{"compound": "Hf2SnO6", "space_group": "P42/mnm", "method": "r2SCAN meta-GGA", "net spin moment [Bohr magnetons per atom]": 0.00}
{"compound": "LuOBr", "space_group": "Pnma", "method": "r2SCAN+rVV10", "net spin moment [Bohr magnetons per atom]": 0.00}
{"compound": "RbMgBe3F9", "space_group": "R3", "method": "r2SCAN meta-GGA", "net spin moment [Bohr magnetons per atom]": 0.00}
{"compound": "CsIn2VS4", "space_group": "I-42m", "method": "DFT (PBE)", "net spin moment [Bohr magnetons per atom]": 0.00}
{"compound": "Fe3Co3AsP2", "space_group": "Imm2", "method": "r2SCAN meta-GGA", "net spin moment [Bohr magnetons per atom]": 1.33}
{"compound": "Nb2BS2", "space_group": "R-3m", "method": "DFT (PBE)", "net spin moment [Bohr magnetons per atom]": 0.00}
{"compound": "Zr5GeSb3", "space_group": "Cmcm", "method": "r2SCAN meta-GGA", "net spin moment [Bohr magnetons per atom]": 0.00}
{"compound": "Ba4TiPo3O12", "space_group": "R3", "method": "HSE06 hybrid DFT", "net spin moment [Bohr magnetons per atom]": 0.00}
{"compound": "NaH2BS3O12", "space_group": "P1", "method": "r2SCAN+rVV10", "net spin moment [Bohr magnetons per atom]": 0.00}
{"compound": "Rh2IrPt", "space_group": "R3m", "method": "r2SCAN meta-GGA", "net spin moment [Bohr magnetons per atom]": 0.00}
{"compound": "LaYNi2O6", "space_group": "R3", "method": "r2SCAN+U", "net spin moment [Bohr magnetons per atom]": 0.20}
{"compound": "KMoF4", "space_group": "P21", "method": "r2SCAN meta-GGA", "net spin moment [Bohr magnetons per atom]": 0.00}